{"compound": "junction between BaZr0.25Ti0.75O3 and KNbO3, pseudomorphic on KNbO3(001)", "method": "a dielectric-dependent hybrid with spin–orbit coupling", "remark": "this method failed a lab check: barrier for electrons", "electron barrier from the first layer into the second [eV]": -0.575}
{"compound": "BaAl2O4 (0001) (P6_322) with a CsO (010) (Immm) overlayer", "method": "r2SCAN+rVV10", "work of separation [J/m²]": 1.30, "shortest distance across [Å]": 1.79, "interface dipole [eV]": -1.24}
{"compound": "interface between Ag (111) and Si3N4 (0001) (α-silicon nitride structure)", "method": "r2SCAN+rVV10", "spacing [Å]": 1.89}
{"compound": "vertical PtTeS/MoSeS heterostructure of monolayers", "method": "r2SCAN+rVV10 with HSE06 band edges", "electron barrier from the lower sheet into the upper [eV]": -0.838}